DFT results

Q: What does HSE06 ΔSCF on r²SCAN+rVV10 geometries give for a Sb atom (in C8H23OSb2Si2; bonded to O and Sb, and to O of the surface) of the adsorbed product of the step O-Sb(OEt)2* + Sb(SiMe3)3 → O-Sb(OEt)(Sb(SiMe3)2)* + SiMe3(OEt) (earlier: Sb(OEt)3 binds at O-H and loses OEt as EtOH) on α-cristobalite SiO2(101) with 4.9 single silanols per nm² (coverage 0.61 per nm²) (remark: its lab check passed, but had no case like this; its calibration, in a metal, may not carry over; the product may have lower forms; less sure, as electrons probably drifted into a level that the hole pulls down)?
A: The core-level Sb 3d5/2 binding energy (from the vacuum level of the adsorbate-free surface, calibrated to one measured line) is 535.56 eV.